{"compound": "C11H24Cl6Ga2Te2", "space_group": "P-1, triclinic", "system": "at 1 GPa", "method": "r2SCAN0", "computed smallest direct gap [eV]": 6.010}
{"compound": "Fe1 Mn2 Ni8 Pt1", "space_group": "Cm, monoclinic", "method": "DFT-PBEsol", "lattice constant a [Å]": 8.711, "lattice constant b [Å]": 5.031, "lattice constant c [Å]": 6.147, "density [g/cm³]": 10.24, "mean distance to the nearest neighbour [Å]": 2.472, "β of the conventional cell [°]": 90.01}